Formula & Space group & Theory & Result \\
\hline
BaSr2CoF8 & P2/m & r²SCAN+U shifted to the HSE06 gap & direct optical absorption onset E_onset at 1 μm⁻¹ 6.27 eV; calculated excess of the optical onset over the energy gap 0.73 eV; direct optical absorption onset E_onset at 10 μm⁻¹ 8.00 eV; coefficient of direct absorption for 589 nm light 0.00 per μm; ideal solar conversion efficiency of a 0.5 micron thick PV cell without phonon-assisted absorption 0.0 % \\
anti-PbCl2-type rubidium telluride & - & r²SCAN with spin–orbit coupling & spin-orbit-induced spin splitting in the valence band 0.00 meV; α (VB spin splitting) 0.00 eV Å; conduction-band spin splitting 0.00 meV; conduction-band spin-splitting coefficient α 0.00 eV Å \\
Ge5 Nd2 Pd3 & Ibam & r2SCAN & heat of formation -0.78 eV atom⁻¹ \\
Sb1 Sn2 Ti6 & P-62m & r2SCAN & color coordinate L* 73; CIE 1976 a* coordinate 2; CIELAB b* -5; metric chroma C*_ab 6 \\